DFT (PBE) run on RbCaBr₂I (Pmma, No. 51), uniaxial strain ε = +1.2% along [001] finished: effective mass of electrons = 0.36 m₀
GFN1-xTB (tight binding) run on Sn₄Ge₇Si (P3m1, No. 156), ε_biax = +1.6% in the (0001) plane finished: total energy per atom referenced to zero strain = 4.329 meV atom⁻¹, mean biaxial stress (tension positive) = 1.584 GPa
RPBE run on Mg2ZnCd3SSe5 (P3m1) finished: mean atomic volume = 28.6 Å³ per atom
DFT (PBEsol) run on Sr2CrReO6 (Fm-3m), +2.4% biaxial strain in the (110) plane, other dimensions held (remark: doubtful) finished: average nearest-neighbor distance ⟨d_NN⟩ = 2.107 Å, shortest Cr nearest-neighbour distance = 1.939 Å, distance from Cr to its farthest first-shell neighbor = 1.969 Å